At the GGA-PBEsol level, BaNi3O4 [Cmmm, orthorhombic] (on the lattice of BaCu3O4) (remark: without LO-TO splitting) shows a highest zone-center phonon frequency of 569 cm⁻¹.